First-principles data

Nb₃MoC₄ [R3̄m, rhombohedral]; PBEsol; enthalpy of formation -0.46 eV per atom
BaMnCO₃F₂ [P6₃/m, hexagonal], in the ferromagnetic phase; r2SCAN; enthalpy of formation -2.67 eV per atom
Pt4AgPdGe2 [Cm]; PBEsol; enthalpy of formation -0.29 eV per atom
ZrP₂O₆H₂ [P3̄m1, trigonal]; rev-vdW-DF2; enthalpy of formation -2.25 eV per atom
ZrSn₃Se₆Te₂ [P3m1, trigonal]; HSE06 (remark: doubtful: it includes the strain energy of another functional's geometry); enthalpy of formation -0.58 eV per atom
TaW₂Cu [Fm3̄m, cubic]; RPA@r²SCAN; enthalpy of formation 0.47 eV per atom
Pb2ScTaO6 [P4/mmm]; PBEsol; enthalpy of formation -2.41 eV per atom
MoPt₇ [P6̄m2, hexagonal]; PBEsol; enthalpy of formation -0.10 eV per atom
IrPt2Al4 [C2/m]; SOGGA (remark: doubtful: it includes the strain energy of another functional's geometry); enthalpy of formation -0.64 eV per atom
LaAlWO6 [P312]; GAM; enthalpy of formation -2.36 eV per atom
Sr₄TeSe₃ [P4/mmm, tetragonal]; HSE06; enthalpy of formation -2.16 eV per atom
CrCo2 [Cm]; MACE-MPA-0 (machine-learned potential); enthalpy of formation 0.09 eV per atom
SbPSe [P4/nmm]; LDA; enthalpy of formation 0.11 eV per atom
Ni₂V₂O₇ [C2/c, monoclinic]; HSE06 (remark: not the ground state); enthalpy of formation -2.11 eV per atom
Zr₃Co₄Ge₄ [Immm, orthorhombic]; SevenNet-l3i5 (machine-learned potential); enthalpy of formation -0.65 eV per atom
ZrNiAuSi₂ [I4̄m2, tetragonal]; r²SCAN+rVV10; enthalpy of formation -0.56 eV per atom
Hf3Zn5 [Pmmm]; HSE06 (remark: doubtful: it includes the strain energy of another functional's geometry); enthalpy of formation -0.13 eV per atom
Ag₂CdGeSeTe₃ [Ama2, orthorhombic]; PET-OMat-S (machine-learned potential); enthalpy of formation -0.21 eV per atom
MnIrCoGe [F4̄3m, cubic]; MACE-MPA-0 (machine-learned potential); enthalpy of formation -0.24 eV per atom
CoCu₇ [P6̄m2, hexagonal]; r2SCAN; enthalpy of formation 0.29 eV per atom
Sr₂NiTaO₆ [Fm3̄m, cubic], in the ferromagnetic phase; optB88-vdW; enthalpy of formation -2.95 eV per atom
Pt2FeCo [Imm2]; HSE06 (remark: doubtful: it includes the strain energy of another functional's geometry); enthalpy of formation -0.35 eV per atom
In2Si [Fm-3m]; PBEsol; enthalpy of formation 0.22 eV per atom
Al₄N₂PAs [Pmm2, orthorhombic]; HSE06+D3(BJ) (remark: doubtful: it includes the strain energy of another functional's geometry); enthalpy of formation -0.27 eV per atom